Computed values

According to PET-MAD-S 1.6 (machine-learned potential), the point defect Al(Sn) in BeSnAs2 (R3m, no. 160) (substitution level 1/7) has an energy of substitution of -0.82 eV.